The recoil ejection of OH from the surface of rearranged form of amorphous SiO2 with OH (outward momentum normal to the surface imparted to the entire OH moiety, attached via 1 O–Si bond with its O lying 0.31 Å beneath the topmost atom, 1.45 nm² simulation cell, 0 K) was studied in r2SCAN+rVV10 on r2SCAN geometries (remark: not checked against measurements; a learned potential made the glass), where its ΔE for removal of neutral OH to infinity (all atoms frozen) equals 6.11 eV.

A recoiling Ge atom in Ge (space group Fd-3m) (bonded to 4 Ge, 144-atom cell at 0 K, kicked along [-1 0.19 0], 47° from pointing at a bonded neighbour, on a line that passes 1.5 Å from the Ge atom 4.5 Å ahead, one trajectory after a recoil of 20.6 eV) was studied in r2SCAN molecular dynamics, where its ΔE_pot at 58.25 fs (relative to the pristine crystal) equals 11.15 eV, its ΔE_pot at 89.33 fs (relative to the pristine crystal) equals 12.41 eV, its ΔE_pot at 131.09 fs (relative to the pristine crystal) equals 14.92 eV, its ΔE_pot at 200.33 fs (relative to the pristine crystal) equals 16.66 eV, its ΔE_pot at 301.17 fs (relative to the pristine crystal) equals 12.83 eV and its ΔE_pot at 446.43 fs (relative to the pristine crystal) equals 12.26 eV.

the gas-phase ion-pair formation e⁻ + Mo(tBu)F5 → MoF5⁻ + tBu⁺ + e⁻ was studied in r2SCAN-D4//ωB97X-D3(BJ) (remark: not checked against measurements), where its thermochemical threshold Eth(0 K) equals 4.99 eV.

The etch step (*Si)3SiF + H2O(g) → (*Si)2SiF(OH) + *SiH (H2O breaking the Si-Si back bond) on Si(111) with a monolayer of F (one on each outermost Si atom) (periodic slab with a lateral area of 1.15 nm²) was studied in r2SCAN+rVV10 (remark: this method missed its lab check on barriers), where its activation energy Ea with respect to the adsorbed reactant state equals 1.42 eV, its ΔETS vs. isolated reactants equals 1.13 eV, its activation energy of the reverse reaction equals 1.49 eV and its overall activation energy (maximum energy increase from any state to any subsequent state) equals 1.42 eV.